DFT results

1. low-density a-InGaZnO4 (ρ = 5.53 g/cm³), O atom (neighbours Ga at 1.86 Å (which has 4 O), Zn at 1.94 Å (4 O), In at 2.32 Å (6 O), In at 2.40 Å (6 O)), defect-free, quenched sample 4, 1 eV broadening, energy scale calibrated to ZnO's measured peak: LAK with a full core hole on r2SCAN geometries (remark: such values missed their lab check; a learned potential made the glass) O K-edge absorption onset at a cross section of 0.25 Mb 532.08 eV, normalized first moment of the O K-edge XAS spectrum over 528–548 eV 538.58 eV, X-ray absorption peak energy E_p (O K edge, 1st of 3 peaks) 533.9 eV, O K-edge NEXAFS peak energy (2nd peak out of 3) 536.7 eV, O K-edge XAS peak energy E_peak (3rd of 3) 543.9 eV